When MgZnSe2 (space group R3m, No. 160) is calculated with revTPSS, the harmonic average of the effective mass of holes over crystal directions is 0.344 m_0.
We ran r2SCAN+rVV10 on YTeH (space group P-6m2) and found that its harmonic average of the effective mass of holes over crystal directions is 0.212 m_0.
We ran r2SCAN meta-GGA on AuGaSSe (space group I212121) and found that its harmonic average of the effective mass of holes over crystal directions is 0.868 m_0.
When Au2CaSiTe4 (space group I-42m, No. 121) is calculated with mBJ, the harmonic average of the effective mass of holes over crystal directions is 0.405 m_0.